[G0W0 from r2SCAN (with r2SCAN's spin-orbit coupling added)] Ga₂Se₂S [Cc]: calculated minimum direct band gap (G0W0+SOC) = 3.02 eV, calculated E_g,dir − E_g (G0W0+SOC) = 0.00 eV